DFT results

| Formula | Space group | Case | Functional | Remark | Result |
|---|---|---|---|---|---|
| ScInSi2 | P-3m1 | - | PBEsol | - | density of states within about 0.2 eV of the Fermi level 0.353 states/eV per atom |
| CoTa | Pm-3m | -1% isotropic strain within the (001) plane | LDA | not the ground state | density of states within about 0.2 eV of the Fermi level 1.457 states/eV per atom; mean Fermi velocity 3.686 10⁵ m/s; largest spin moment on one atom 0.000 μB |